Computed values

* amorphous SiO2 with 4.1 OH per nm², etch step (*O)Si(OH)3 + H2O(g) + H2O(g) → *OH + H2O(g) + Si(OH)4(g) (H2O breaking the last Si-O back bond, with a second H2O as the proton's relay; once the site has reacted with 2 H2O), at the Si that starts bonded to O at 1.61, O at 1.61, O at 1.63 and O at 1.65 Å, whose 1.63 Å bond breaks, 1.45 nm² cell: r2SCAN+rVV10 (remark: one patch of a glass that a learned potential made; one site of one small amorphous model; the surface is metastable, as it has a lower form) Si-O distance at the transition state (a bond that the reaction forms) 1.73 Å, O-H distance at the transition state (a bond that the reaction forms, shorter of two) 1.10 Å, O-H distance at the transition state (a bond that the reaction forms, longer of two) 1.59 Å, O-H distance at the transition state (a bond that the reaction breaks, shorter of two) 1.02 Å, O-H distance at the transition state (a bond that the reaction breaks, longer of two) 1.34 Å, scissile Si–O bond length in the transition structure 1.92 Å